Computed values

Zr3SnN (space group Cmcm, orthorhombic) / optB88-vdW / density of states within about 0.4 eV of the Fermi level: 0.518 states/eV per atom
MgCu9In2 (space group C2/m, monoclinic) / HSE06 / density of states within about 0.4 eV of the Fermi level: 0.297 states/eV per atom
Fe15Pd (space group Pm-3m, cubic), Pd_Fe^0 (site 4 of 4), supercell of 32 atoms / LDA / density of states within about 0.4 eV of the Fermi level: 1.116 states/eV per atom / spin polarisation near the Fermi level: 10.75 % / net spin moment of the cell: 60.4 μB / largest spin moment on one atom: 2.188 μB
BaMg2AuAg (space group I4mm, tetragonal), Sr_Ba, 1/5 substitution / r2SCAN+SOC / density of states within about 0.4 eV of the Fermi level: 0.489 states/eV per atom
Cr2AgS4 (space group I4_1/amd, tetragonal), S_Cr^0, supercell of 28 atoms / PBEsol / density of states within about 0.4 eV of the Fermi level: 0.362 states/eV per atom / spin polarisation near the Fermi level: 77.42 % / net spin moment of the cell: 18.06 μB / largest spin moment on one atom: 2.646 μB
CdSn6ZnO8 (space group Pm, monoclinic) / r²SCAN / density of states within about 0.4 eV of the Fermi level: 0.126 states/eV per atom
ZrMoSi (space group Pnma, orthorhombic), Au_Mo, 12.5% Au-doped / vdW-DF3-opt2 / density of states within about 0.4 eV of the Fermi level: 0.496 states/eV per atom
Sr2Zn4GaSn3 (space group P-4m2, tetragonal), V_Zn^0 (site 3 of 3), supercell of 30 atoms / PBEsol / density of states within about 0.4 eV of the Fermi level: 0.317 states/eV per atom